## Zr4Zn3Al (P4/mmm), (110) surface, 4.3 Å film
DFT (LDA) results
remark: doubtful: it includes the strain energy of another functional's geometry
surface energy per unit area: 1.92 J/m2

## Co2Ni3Pt (R-3m), (0001) surface plane, film 12.4 angstroms in thickness
EAM (force field) results
surface energy per unit area: 2.32 J/m2

## In2S4Te (I4/m), (100) surface plane, film 14.5 angstroms in thickness
SCAN results
remark: doubtful: it includes the strain energy of another functional's geometry
surface energy per unit area: 0.27 J/m2

## Ga2Mg4Sr (Cmmm), (100) surface plane, film 9.0 angstroms in thickness
DFT-r2SCAN results
surface energy per unit area: 0.89 J/m2

## Bi2CaNbO8 (Cmmm), (010) surface plane, film 10.7 angstroms in thickness
SevenNet-0 (machine-learned potential) results
surface energy per unit area: 0.40 J/m2

## plutonium oxybromide (P4/nmm), (100) surface plane, film 4.0 angstroms in thickness
DFT-r2SCAN results
remark: doubtful: it includes the strain energy of another functional's geometry
surface energy per unit area: 0.41 J/m2

## AlZn (P4/mmm), (110) surface plane, film 9.9 angstroms in thickness
rev-vdW-DF2 results
remark: doubtful: it includes the strain energy of another functional's geometry
surface energy per unit area: 0.98 J/m2

## AlMg2NaSe4 (I-42m), (100) surface plane, film 15.7 angstroms in thickness
DFT-PBEsol results
surface energy per unit area: 0.59 J/m2